Computed values

hydroxylated monoclinic HfO2(-111), with 2.3 terminal OH and 2.3 bridging OH per nm², Br atom (in Br2HHfO; bonded to Hf) of the adsorbed product of the step O-HfBr3* + H2O → O-HfBr2(OH)* + HBr (earlier: HfBr4 binds at O-H and loses Br as HBr), coverage 0.76 per nm² | r2SCAN+rVV10 (remark: the product may have lower forms) | bond length Br-Hf 2.52 Å | height above the adsorbate-free surface's top heavy atom 2.7 Å
an O vacancy near the interface of amorphous Al2O3 on bixbyite In2O3(001), 0.1 Å into the amorphous Al2O3 from interface 1 | HSE06 (remark: one site in one model; shallow levels aren't counted; a nearby site is lower; a lower state of another sort isn't counted; includes a wider rearrangement of the stack; a lower structure may be missing) | stable charge with the Fermi level at the VBM of bixbyite In2O3 2 e | stable charge with the Fermi level at the CBM of bixbyite In2O3 0.00 e
bare β-Si3N4(0001), O atom (in C5MoO5; bonded to C, and to Si of the surface; O-C 1.35 Å, O-surface Si 1.66 Å) of reacted Mo(CO)6 (split into C5MoO5 (on N and Si) and CO (on N and Si)), coverage 0.67 per nm² | r2SCAN ΔSCF on r2SCAN+rVV10 geometries (remark: not checked against measurements; the surface is metastable, as it has a lower form; other products may be lower) | core-level O 1s binding-energy shift (relative to O bonded to C in gaseous hexacarbonylmolybdenum) -1.58 eV | initial-state part of the O 1s shift (relative to O bonded to C in gaseous hexacarbonylmolybdenum) -0.70 eV | final-state (screening) part of the O 1s shift (relative to O bonded to C in gaseous hexacarbonylmolybdenum) -0.88 eV
otherwise H-terminated Si(001)-(2×1), reaction Si4H10(g) → Si2H5* + Si2H5* (dissociative adsorption) at the two atoms of one dimer (bare Si and bare Si), slab model with a 2.36 nm² lateral cell | transition-state theory on RPBE//r2SCAN+rVV10 (remark: r2SCAN+rVV10 missed its lab check on barriers; a lower path may exist) | log10 of the rate of crossing the barrier in s⁻¹ (from the gas at 1 Torr, per free site, 400 °C) -6.7